Simulation summary

r2SCAN+rVV10 gives tetragonal SrSnBi2 (space group P4/mmm) a magnetization M of 0.00 μB/atom. DFT (r2SCAN) gives tetragonal Fe5GaGe2 (space group I4/mmm) a magnetization M of 1.68 μB/atom. r2SCANh gives orthorhombic YAl2N3 (space group Cmc2_1) a magnetization M of 0.00 μB/atom. DFT (r2SCAN) gives rhombohedral MgHfB3 (space group R-3m) a magnetization M of 0.00 μB/atom. DFT (r2SCAN) gives Ag3Al2Si2O9 (space group I41/amd) a magnetization M of 0.00 μB/atom. DFT (r2SCAN) predicts that orthorhombic CuZn2GaTe4 (space group P222_1) has a magnetization M of 0.00 μB/atom. DFT (r2SCAN) gives monoclinic Mo10As7 (space group Pm) a magnetization M of 0.00 μB/atom. DFT (r2SCAN) gives hexagonal Ge2TeS (space group P6_3mc) a magnetization M of 0.00 μB/atom. r2SCAN+rVV10 gives monoclinic Ag2Ga2TeSe3 (space group C2) a magnetization M of 0.00 μB/atom. DFT (r2SCAN) gives alpha-trizinc diphosphide (space group P4_2/nmc) a magnetization M of 0.00 μB/atom. DFT (r2SCAN) predicts that tetragonal Ni2Sb (space group P4/nmm) has a magnetization M of 0.00 μB/atom. DFT (r2SCAN) predicts that Y6Ni23 (space group Fm-3m) has a magnetization M of 0.23 μB/atom. DFT (r2SCAN) predicts that orthorhombic Li3AlGeO5 (space group Pna2_1) has a magnetization M of 0.00 μB/atom. r2SCAN+rVV10 predicts that Ca5B3N6 (space group Im-3m) has a magnetization M of 0.00 μB/atom. DFT (r2SCAN) gives Ta3C2N (space group Immm) a magnetization M of 0.00 μB/atom. DFT (r2SCAN) gives rhombohedral Mg2TiO3 (space group R3m) a magnetization M of 0.00 μB/atom. DFT (r2SCAN) gives orthorhombic Ni24Ru3OsZn4 (space group Cmmm) (remark: the magnetic order is undecided) a magnetization M of 0.24 μB/atom. DFT (r2SCAN) gives hexagonal ZrRe3N6 (space group P6_3/mcm) a magnetization M of 0.00 μB/atom. DFT (r2SCAN) predicts that orthorhombic Ti3Sn9O16 (space group C222) has a magnetization M of 0.00 μB/atom. DFT (r2SCAN) predicts that triclinic NbMo6S8 (space group P-1) (remark: the magnetic order is undecided) has a magnetization M of 0.07 μB/atom. DFT (PBEsol) predicts that V8Si3Te7 (space group Amm2) has a magnetization M of 0.00 μB/atom. r2SCAN+rVV10 predicts that NaCa2NiCl3 (space group P4/mmm) has a magnetization M of 0.00 μB/atom. DFT (r2SCAN) gives cubic Ni4N (tetranickel nitride) (space group Pm-3m) (remark: the magnetic order is undecided) a magnetization M of 0.17 μB/atom. DFT (r2SCAN) predicts that TiGe2O6 (space group C2) has a magnetization M of 0.00 μB/atom.